{"formula": "CeMg2Si2-type BaPd2As2", "xc": "DFT (LDA)", "density of states within about 0.2 eV of the Fermi level [states/eV per atom]": 0.410}